First-principles data

[GGA-PBEsol] Au₂AgSb (P4/mmm), keeping the Pd₂AgSb lattice: stiffness matrix element C44 = 61.45 GPa
[MACE-MPA-0 (machine-learned potential)] La₂Co₂Ga (R-3m): stiffness matrix element C44 = 15.41 GPa, Poisson's ratio from the Hill-averaged bulk and shear moduli = 0.314, isotropic aggregate V_P = 3.638 km s⁻¹, v_t (polycrystal) = 1.894 km s⁻¹, Θ_D (elastic) = 218.1 K
[PET-OMat-S (machine-learned potential)] ScRhGaAl4 (P4/mmm): stiffness matrix element C44 = 60.23 GPa, Poisson's ratio from the Hill-averaged bulk and shear moduli = 0.249, isotropic aggregate V_P = 6.208 km s⁻¹, v_t (polycrystal) = 3.588 km s⁻¹, Θ_D (elastic) = 460.6 K
[SevenNet-l3i5 (machine-learned potential)] RbHgNO₃Cl₂ (P6₃/mmc): stiffness matrix element C44 = 3.40 GPa, Poisson's ratio from the Hill-averaged bulk and shear moduli = 0.362, isotropic aggregate V_P = 2.271 km s⁻¹, v_t (polycrystal) = 1.055 km s⁻¹, Θ_D (elastic) = 126.3 K
[MACE-MPA-0 (machine-learned potential)] CdB₂O₄ (cadmium metaborate) (I4/m): stiffness matrix element C44 = 17.59 GPa, Poisson's ratio from the Hill-averaged bulk and shear moduli = 0.182, isotropic aggregate V_P = 4.856 km s⁻¹, v_t (polycrystal) = 3.029 km s⁻¹, Θ_D (elastic) = 446.9 K
[PET-OMat-S (machine-learned potential)] Nb₂CrFe₃ (P6₃/mmc): stiffness matrix element C44 = 53.16 GPa, Poisson's ratio from the Hill-averaged bulk and shear moduli = 0.317, isotropic aggregate V_P = 5.401 km s⁻¹, v_t (polycrystal) = 2.795 km s⁻¹, Θ_D (elastic) = 394.9 K
[PET-OMAD-S (machine-learned potential)] Cd₂HgTe₃ (P3m1): stiffness matrix element C44 = 10.24 GPa, Poisson's ratio from the Hill-averaged bulk and shear moduli = 0.363, isotropic aggregate V_P = 2.930 km s⁻¹, v_t (polycrystal) = 1.358 km s⁻¹, Θ_D (elastic) = 140.0 K
[PET-OMat-S (machine-learned potential)] PdCu₄In₃ (P3m1): stiffness matrix element C44 = 13.18 GPa, Poisson's ratio from the Hill-averaged bulk and shear moduli = 0.404, isotropic aggregate V_P = 3.410 km s⁻¹, v_t (polycrystal) = 1.370 km s⁻¹, Θ_D (elastic) = 178.6 K
[PET-OMAD-S (machine-learned potential)] kesterite-type MgCu₂SnSe₄: stiffness matrix element C44 = 28.32 GPa, Poisson's ratio from the Hill-averaged bulk and shear moduli = 0.350, isotropic aggregate V_P = 4.020 km s⁻¹, v_t (polycrystal) = 1.930 km s⁻¹, Θ_D (elastic) = 225.4 K
[rev-vdW-DF2] CS₂ (carbon bisulfide) (Pa-3): stiffness matrix element C44 = 3.96 GPa, Poisson's ratio from the Hill-averaged bulk and shear moduli = 0.300
[GGA-PBEsol] PdIrSi₂ (P4mm): stiffness matrix element C44 = 112.9 GPa
[MACE-MPA-0 (machine-learned potential)] CoAu₂CuIn (P3m1): stiffness matrix element C44 = 16.59 GPa, Poisson's ratio from the Hill-averaged bulk and shear moduli = 0.402, isotropic aggregate V_P = 3.259 km s⁻¹, v_t (polycrystal) = 1.322 km s⁻¹, Θ_D (elastic) = 169.6 K
[MACE-MPA-0+D3(BJ) (machine-learned potential)] Mg₂SnSiN₄ (I-4): stiffness matrix element C44 = 118.1 GPa, Poisson's ratio from the Hill-averaged bulk and shear moduli = 0.285, isotropic aggregate V_P = 7.593 km s⁻¹, v_t (polycrystal) = 4.163 km s⁻¹, Θ_D (elastic) = 598.6 K
[EAM (force field)] Co₂PdPt₄ (I4mm): stiffness matrix element C44 = 92.74 GPa, Poisson's ratio from the Hill-averaged bulk and shear moduli = 0.375, isotropic aggregate V_P = 4.438 km s⁻¹, v_t (polycrystal) = 1.986 km s⁻¹, Θ_D (elastic) = 278.1 K
[PET-MAD-S 1.6 (machine-learned potential)] SrPtGa₂Si (I4mm): stiffness matrix element C44 = 42.51 GPa, Poisson's ratio from the Hill-averaged bulk and shear moduli = 0.298, isotropic aggregate V_P = 4.060 km s⁻¹, v_t (polycrystal) = 2.177 km s⁻¹, Θ_D (elastic) = 267.3 K
[EAM (force field)] W₂Co₃Al₃ (P4mm) (remark: doubtful: it relaxed to a cell whose proportions differ from the given one's by over 8%): stiffness matrix element C44 = 65.62 GPa, Poisson's ratio from the Hill-averaged bulk and shear moduli = 0.346, isotropic aggregate V_P = 4.785 km s⁻¹, v_t (polycrystal) = 2.320 km s⁻¹, Θ_D (elastic) = 316.9 K